DFT results

Si(OH)2F–OSiH3 + H2O (aqueous Si–O cleavage assisted by H3PO4, SiO2 cluster model) (extra explicit waters: 3, etchant: 1 M, mechanism: associative) was studied in PBE0-D3(BJ)/SMD//B3LYP-D4 (remark: this method missed its lab check), where its Gibbs free energy of the fourth transition state (Si-O bond cleavage) relative to the separated reactants at 25 °C equals 51.2 kJ mol⁻¹ and its G(product complex) − G(separated reactants) at 25 °C equals 17.7 kJ mol⁻¹.

Within ωB97M-V/SMD//B3LYP-D4, the aqueous cleavage of the Si-N bond of SiH2(NH2)-NHSiH3 (a cluster model of hydrogen-rich nitride or polysilazane) by HF2⁻ (3 further explicit waters, etchant at 1 mol/L, associative path) (remark: this method missed its lab check; no saddle was found, so a constrained structure stands in for it) is found to have a Gibbs free energy of the fourth transition state (Si-N bond cleavage) relative to the separated reactants at 25 °C of -2.8 kJ mol⁻¹.

Within PBE0-D3(BJ)/SMD//B3LYP-D4, the Si(OSiH3)2(NH2)-NHSiH3 + F⁻ reaction in water (Si–N cleavage, silicon oxynitride cluster model) (extra explicit waters: 3, etchant: 1 M, mechanism: associative) (remark: this method missed its lab check; in ωB97M-V/SMD it lies below a neighboring minimum, so is no barrier from that side) is found to have a TS4 Gibbs energy ΔG referenced to the separate reactants at 25 °C (transfer of hydrogen) of 50.3 kJ mol⁻¹ and a Gibbs free energy of TS5 (H transfer) relative to the separated reactants at 25 °C of 60.2 kJ mol⁻¹.

Within LC-ωPBE-D3(BJ)/SMD//B3LYP-D4, H3O⁺-assisted In–P bond oxidation by H2O2 in aqueous solution for the In(OH)2(H2O)-PH2 cluster model of InP (3 extra waters included explicitly, relative to the preassociated etchant at 1 M, multistep oxidation path) (remark: this method missed its lab check; includes the metal's uptake of water; the metal may hold too few waters) is found to have a Gibbs free energy of the fourth transition state (In-P bond cleavage) relative to the separated reactants at 25 °C of -339.0 kJ mol⁻¹ and a G(product complex) − G(separated reactants) at 25 °C of -383.4 kJ mol⁻¹.

Within r2SCAN-D4/SMD//B3LYP-D4, the aqueous cleavage of the Si-N bond of SiF3-N(SiH3)2 (a cluster model of silicon nitride) by NH2O⁻ (3 further explicit waters, etchant at 1 mol/L, associative path) (remark: this method missed its lab check) is found to have a Gibbs free energy of TS4 (Si–O bond formation) relative to the separated reactants at 25 °C of -43.2 kJ mol⁻¹, a Gibbs free energy of the fourth intermediate (adduct) relative to the separated reactants at 25 °C of -60.5 kJ mol⁻¹, a Gibbs free energy of TS5 (H transfer) relative to the separated reactants at 25 °C of -55.7 kJ mol⁻¹, a free energy of intermediate 5 (adduct) at 25 °C with respect to the separated reactants of -61.3 kJ mol⁻¹ and a G(product complex) − G(separated reactants) at 25 °C of -94.4 kJ mol⁻¹.

Within PBE0-D3(BJ)/SMD//B3LYP-D4, the aqueous cleavage of the Sb-O bond of Sb(OH)2-OSb(OH)2 (a cluster model of the native oxide of a III-V compound of Sb) by F⁻ (extra explicit waters: 3, etchant: 1 M, mechanism: associative) (remark: this method missed its lab check; no saddle was found, so a constrained structure stands in for it; in ωB97M-V/SMD it lies below a neighboring minimum, so is no barrier from that side) is found to have a Gibbs free energy of the fourth transition state (Sb-O bond cleavage) relative to the separated reactants at 25 °C of 49.5 kJ mol⁻¹.

Within ωB97M-V/C-PCM//B3LYP-D4, the attack of HF2⁻, accompanied by NH4⁺, that cleaves the Si–Ge bond of SiH2(GeH3)-GeH3 (a molecular model of SiGe) in water (3 extra explicit H2O, [preassociated etchant] = 1 M, associative mechanism) (remark: this method missed its lab check; in ωB97M-V/SMD it lies below a neighboring minimum, so is no barrier from that side) is found to have a TS4 Gibbs energy ΔG referenced to the separate reactants at 25 °C (transfer of hydrogen) of 80.8 kJ mol⁻¹.

the two-HF pathway for Si–N cleavage of the silicon nitride model cluster Si(OH)3-N(SiH3)2 in water (3 extra explicit H2O, [preassociated etchant] = 1 M, associative mechanism) was studied in ωB97M-V/C-PCM//B3LYP-D4 (remark: this method missed its lab check), where its Gibbs energy of the fourth transition state relative to the separated reactants (Si-N breaks and 2 H transfers, 25 °C) equals 49.6 kJ/mol and its G(product complex) − G(separated reactants) at 25 °C equals -11.3 kJ mol⁻¹.

the Sn–O bond-breaking reaction of Sn(OH)3-OSn(OH)3 (SnO2 cluster model) in water with NH2OH as the O-nucleophile (3 additional explicit H₂O, etchant at 1 mol L⁻¹, path starting with binding of the new group at the metal center) was studied in ωB97M-V/SMD//B3LYP-D4 (remark: this method missed its lab check; no saddle was found, so a constrained structure stands in for it; includes the metal's uptake of water; the metal may hold too few waters; forms with a further bridge, which can be much lower, were left out), where its Gibbs free energy of the fourth transition state (Sn-O bond cleavage) relative to the separated reactants at 25 °C equals -46.9 kJ mol⁻¹.

the aqueous cleavage of the Si-O bond of SiF3-OSiH3 (a cluster model of SiO2) by OH⁻ with N(CH3)4⁺ (3 further explicit waters, etchant at 1 mol/L, its parts already together, associative path) was studied in LC-ωPBE-D3(BJ)/SMD//B3LYP-D4 (remark: this method missed its lab check), where its Gibbs free energy of the fourth transition state (Si-O bond cleavage) relative to the separated reactants at 25 °C equals -18.8 kJ mol⁻¹ and its G(product complex) − G(separated reactants) at 25 °C equals -74.8 kJ mol⁻¹.

the aqueous cleavage of the Si-N bond of Si(NH2)2-NH in the ring Si(NH2)2NH(SiH2NH)2 (a cluster model of silicon nitride) by acid hydrolysis with H3O⁺ (3 further explicit waters, etchant at 1 mol/L, associative path) was studied in ωB97M-V/SMD//B3LYP-D4 (remark: this method missed its lab check; in ωB97M-V/SMD it lies below a neighboring minimum, so is no barrier from that side), where its TS4 Gibbs energy ΔG referenced to the separate reactants at 25 °C (transfer of hydrogen) equals 10.2 kJ mol⁻¹ and its Gibbs free energy of TS5 (H transfer) relative to the separated reactants at 25 °C equals 6.1 kJ mol⁻¹.

Within ωB97M-V/C-PCM//B3LYP-D4, the aqueous cleavage of the Si-N bond of Si(OSiH3)(NH2)2-NHSiH3 (a cluster model of silicon oxynitride) by water (helped by H3PO4) (3 further explicit waters, etchant at 1 mol/L, associative path) (remark: this method missed its lab check; in ωB97M-V/SMD it lies below a neighboring minimum, so is no barrier from that side) is found to have a TS4 Gibbs energy ΔG referenced to the separate reactants at 25 °C (transfer of hydrogen) of -29.5 kJ mol⁻¹.

Within ωB97M-V/C-PCM//B3LYP-D4, the aqueous reaction Si(NH2)3-NH2 + H3PO4 + H3O⁺ (Si–N cleavage, silicon nitride cluster model) (3 extra explicit H2O, [preassociated etchant] = 1 M, associative mechanism) (remark: this method missed its lab check; in ωB97M-V/SMD it lies below a neighboring minimum, so is no barrier from that side) is found to have a G_rel of the 4th TS (2 hydrogen transfers, 25 °C, zero at separated reactants) of -136.3 kJ mol⁻¹.

the aqueous cleavage of the Si-N bond of SiF3-N(SiH3)2 (a cluster model of silicon nitride) by water (helped by NH4⁺) (extra explicit waters: 3, etchant: 1 M, mechanism: associative) was studied in PBE0-D3(BJ)/SMD//B3LYP-D4 (remark: this method missed its lab check), where its Gibbs free energy of the fourth transition state (Si-N bond cleavage) relative to the separated reactants at 25 °C equals 24.0 kJ mol⁻¹ and its G(product complex) − G(separated reactants) at 25 °C equals -14.9 kJ mol⁻¹.

the aqueous cleavage of the Si-Ge bond of SiH(GeH3)(OH)-GeH3 (a cluster model of SiGe) by HF2⁻ (3 further explicit waters, etchant at 1 mol/L, associative path) was studied in ωB97M-V/SMD//B3LYP-D4 (remark: this method missed its lab check; in ωB97M-V/SMD it lies below a neighboring minimum, so is no barrier from that side), where its TS4 Gibbs energy ΔG referenced to the separate reactants at 25 °C (transfer of hydrogen) equals 25.4 kJ mol⁻¹.

the aqueous cleavage of the Si-N bond of Si(NHSiH3)(NH2)2-NH2 (a cluster model of silicon nitride) by H3PO4 (3 further explicit waters, etchant at 1 mol/L, associative path) was studied in r2SCAN-D4/SMD//B3LYP-D4 (remark: this method missed its lab check), where its Gibbs free energy of TS4 (Si–O bond formation) relative to the separated reactants at 25 °C equals -38.9 kJ mol⁻¹, its Gibbs free energy of the fourth intermediate (adduct) relative to the separated reactants at 25 °C equals -110.0 kJ mol⁻¹, its free-energy difference at 25 °C (fifth transition state, with Si–N cleavage, minus separated reactants) equals -71.7 kJ mol⁻¹ and its G(product complex) − G(separated reactants) at 25 °C equals -130.2 kJ mol⁻¹.